First-principles data

crystal, case, method, remark, stable charge state q for EF = EV (Ge) [e], equilibrium defect charge for the Fermi level at EC of Ge [e]
interstitial hydrogen near the Al2O3/Ge(001) heterointerface, "2.2 Å into the amorphous Al2O3 from interface 2, the lower (001) face of Ge against Al2O3, bonded to 1 O at charge +1, bonded to 1 O at charge -1", TASK, "one site in one model; shallow levels aren't counted; the H stays a proton, with its electrons on the stack's own atoms", 1, -1
a regular Ge-Ge bond with added H near the interface of nitrided GeO2 on Ge(001), 1.1 Å into the Ge from interface 2, r²SCAN, one site in one model; shallow levels aren't counted; the passivant doesn't stay bonded at the defect; the defect moves or rebonds away from this site; its depth differs with its charge, 1, -1